Simulation summary

compound, space group, system, functional, remark, conductance in the ballistic limit [G₀], area-normalized ballistic conductance [×10¹⁵ S/m²], ballistic conductance per unit area relative to bulk, "conductivity ratio σ/σ_bulk assuming equal, constant relaxation times"
intermetallic Cu₃Al, "Pmmn, No. 59", "unsupported Ø 0.64 nm nanowire with [001] axial orientation, made, with the a axis shorter than b, 12 atoms per repeat, as Al3Cu9, 300 K, current along the wire", r²SCAN, not checked against measurements; partly reconstructed from the ideal cut; another spin state competes, 3.92, 0.942, 0.998, 0.652